First-principles data

crystal, symmetry, functional, ΔH_f [eV/atom]
Ni3Mg5Sb, "C2, monoclinic", r2SCAN, -0.20